{"formula": "3C-CSi", "sg": "F-43m, No. 216", "case": "Ag atom occupying a Si lattice site, 3C polytype, charge +1, spin 1, about C3v symmetry, nucleus: C with 4 Si at 1.88 to 1.89 Å, 2.91 Å from the atom with the most spin, mean of 6 alike", "xc": "DFT-HSE06", "isotropic HFCC for ¹³C [MHz]": 6.95, "dipolar part of the ¹³C hyperfine interaction, (A∥ − A_iso)/2 [MHz]": 2.28, "site spin magnetisation (Voronoi-cell integration) [electrons]": 0.040, "site-projected net spin of s character (PAW sphere) [electrons]": 0.003, "N_p↑ − N_p↓ in the atom's PAW sphere [electrons]": 0.024}